CaZnGa [Imm2]
functional: r2SCAN, for the best-conducting or the mean polarisation
lowest plasmon energy (best-conducting or mean polarization): 12.85 eV

CaB3C3 [P-62m], wavelength: 532, thickness: 10
functional: PBEsol, for the best-conducting or the mean polarisation
lowest plasmon energy (best-conducting or mean polarization): 1.81 eV